formula  method  remark  largest interstitial void radius, measured to the nearest nucleus [angstrom]
Σ37 (610)[001] symmetric tilt grain boundary in fcc Ir  r2SCAN meta-GGA  -  2.36
symmetrical tilt grain boundary (20-21)[1-210] in hcp ruthenium  r2SCAN meta-GGA  -  2.03
Σ = 19 (331)[1-10] symmetrical tilt boundary in CsCl-type RuAl  r2SCAN meta-GGA  -  2.16
Σ51 (551)[1-10] symmetric tilt grain boundary in CsCl-type NiAl  r2SCAN meta-GGA  may depend on the cell's size  2.00